Computed values

Within LAK, a stack of monoclinic HfO2(010) between TiN(001) electrodes (remark: one small model of the interface) is found to have a net electron gain of the electrode per interface area, Bader partitioning of -1.00 per nm².